DFT results

Tl2PbSe3 (C2/m); DFT (PBEsol); density of states within about 0.4 eV of the Fermi level: 0.441 states/eV per atom
orthorhombic Ag5Al4 (Immm, No. 71); DFT-LDA; theoretical band gap: 0.00 eV